[PBE] Ge1 Mg1 N2 (11-20) (R-3m, rhombohedral), film thickness 4.4 Å: ionization potential = 4.1 eV